Computed values

[HSE] Re3S4Br(011) in P2_1/c, no. 14, outermost layer Br, subsurface S, from the bulk band edges: E_vac − E_CBM = 4.4 eV